Calculated properties

Calculations on Ga-vacancy defect near the interface of a pseudomorphically strained Al0.5Ga0.5N epilayer on GaN(0001) (3.5 Å inside Al0.5Ga0.5N, measured from interface 2 with the N-polar (000-1) face of GaN, bonded to 4 N) with DFT (r2SCAN) (remark: one site in one model; the defect moves or rebonds away from this site; the same calculation in HSE06 missed its lab check) yield a spacing of the (q/q−1) and (q+1/q) charge transition levels, U_eff = ε(q/q−1) − ε(q+1/q), at q = +3 of 0.88 eV. With hybrid DFT (HSE06), we obtain for B on Si's site with added H near the SiO2/Si(001) interface, model 2 (2.8 angstroms inside the silicon from interface 1) (remark: one site in one model) a net magnetic moment (spin only) in charge state -2 of 0.00 μ_B. Calculations on one adsorbed rhodium atom at a step with a triangular microfacet (B type) on the (111) surface of aluminum with transition-state theory on r2SCAN+rVV10 (remark: this method missed its lab check on barriers; the adatom is metastable, as it's lower once it enters or rearranges the surface; the prefactor is assumed, and may be tenfold off) yield a k_terrace per path for hopping (T = 25 °C) of 5.2e+09 s⁻¹, a k_terrace per path for hopping (T = 100 °C) of 1.8e+10 s⁻¹ and a k_terrace per path for hopping (T = 250 °C) of 7.9e+10 s⁻¹. With RPBE at r2SCAN's lattice, we obtain for a pair made of N incorporated on the As sublattice and antisite Ga on the As sublattice (N_As–Ga_As) in GaAs (gallium arsenide) (charge -2, Cs symmetry, local vibrational mode: the 3rd highest of 3) a harmonic wavenumber for a supercell of 64 lattice sites with single-k-point sampling of 413 1/cm. With transition-state theory on r2SCAN+rVV10, we obtain for a single Cu adatom on Mo(211) (remark: this method missed its lab check on barriers; the slab's magnetism may be an artefact) a hopping rate per path in the easiest direction at 25 °C of 3e+06 s⁻¹, a hopping rate per path in the easiest direction at 100 °C of 4.6e+07 s⁻¹, a hopping rate per path in the easiest direction at 250 °C of 1e+09 s⁻¹ and a hopping rate per path in the easiest direction at 400 °C of 5.8e+09 s⁻¹. Calculations on the reaction Zr(dmae)* + F* + Hdmae(g) → Zr(dmae)2* + HF(g) (dmae = 2-dimethylaminoethoxide) at a top Zr atom (originally bonded to 6 F; already out on the surface, 6.4 Å from its lattice site) on ZrO2(-111) (monoclinic, fluorinated surface, 18.0 F/nm²) (restructured surface, 1.33 nm² supercell) with r2SCAN+rVV10 (remark: not checked against measurements; includes a rearrangement of the surface; the surface has many rebuilt forms, and lower ones may exist; the surface is metastable, as it has a lower form) yield a reaction energy of the ligand uptake step of -0.83 eV. With r2SCAN+rVV10, we obtain for the reaction O-Sn(OMe)3* + NH3 → O-Sn(NH2)(OMe)2* + MeOH (co-reactant's ligand exchange; following O-H* + Sn(OMe)4 → O-Sn(OMe)3* + MeOH; the grafted Sn is bonded to one O and one OH of the surface) on α-cristobalite SiO2(101) slab with 4.9 single Si–OH groups per square nanometer of surface (lateral cell size 1.63 nm²) a calculated pre-reaction bandgap of the thin slab with surface states included of 3.88 eV, a calculated thin-slab band gap with surface states for the activated complex of 4.37 eV and a calculated gap between the highest occupied and lowest unoccupied levels of the reacted thin slab (surface states included, any gaseous product removed) of 4.46 eV. With DFT (r2SCAN), we obtain for Si on Y's site in cubic Y2O3 (Ia-3) (on the Y site with 6 O neighbours at a mean 2.28 Å, net spin 0 μB at charge -1 and 1 μB at charge -2, in a metastable form at charge -1) (remark: it has rearranged away from the named sites) a ΔQ (-1/-2) of 2.43 amu^½ Å and a largest atom displacement on changing charge state, -1/-2 of 0.15 Å.